According to r2SCAN, a Ga atom (bonded to 4 O; 2.46 Å from the defect) at interstitial H (charge -1; as H on metal; nearest metals Zn at 1.5 Å, Ga at 2.5 Å, Ga at 2.7 Å, In at 2.9 Å and Ga at 3.0 Å) in amorphous InGaZnO4 quenched at 3 K/ps (remark: not checked against measurements; a learned potential made the glass; usually not the lowest form at this charge; includes a lasting rearrangement of the glass; without the cell's charged background, about 0.2 eV higher per unit of positive charge; with the core hole its sign may differ) has an initial-state Ga 1s binding-energy shift (relative to its element's mean in the defect-free film) of 0.05 eV and an initial-state Ga 1s binding-energy shift (relative to the same atom without the defect) of 0.28 eV.